DFT results

W2NiLi2O8 (P-1, triclinic)
functional: r²SCAN+U
stiffness matrix element C11: 237 GPa
stiffness matrix element C12: 78.0 GPa
stiffness matrix element C13: 74.4 GPa
stiffness matrix element C22: 221 GPa
stiffness matrix element C23: 90.5 GPa
stiffness matrix element C33: 209 GPa